Simulation summary

bare Ru(0001) surface, reaction HfCp(NMe2)3 → C11H22HfN3* + H* (by C-H scission; HfCp(NMe2)3 = (cyclopentadienyl)tris(dimethylamido)hafnium) at a full inhibitor layer of trimethylamine (bound by NMe3 → C3H8N* + ½ H2; 3.2 per nm²), supercell area of 1.57 nm²
functional: r²SCAN+rVV10
remark: an unconfirmed saddle; the inhibitors move aside, over an unknown barrier
Bader charge of the reacting Ru atom at the transition state: 0.05 e
Bader charge of the reacting C atom at the transition state: 0.24 e
Bader charge of the reacting H atom at the transition state: -0.08 e